DFT results

- NiCo2SnO6 (space group C2/m, No. 12): r2SCAN+U+rVV10 calculated band gap 1.00 eV
- Ag3PtSbTe4 (space group Pc, No. 7): r2SCAN+rVV10 calculated band gap 0.00 eV
- Rh2SiSe5 (space group Pnnm, No. 58): r2SCAN+rVV10 calculated band gap 0.00 eV
- Mg3Sb2 (space group I41/acd, No. 142): r2SCANh calculated band gap 1.96 eV [measured: Mg3Sb2 (P-3m1): band gap = 0.82 eV (0 K)]
- Mn4SiSe2 (space group I4/mmm, No. 139): HSE06 calculated band gap 1.40 eV
- Cs2TlIn2 (space group I4/mmm, No. 139): HSE06 calculated band gap 0.36 eV
- Li5Cd4Al2VS12 (space group P2, No. 3): HSE06 calculated band gap 1.78 eV
- Li6Mn2ON2S (space group P4mm): HSE06 calculated band gap 2.29 eV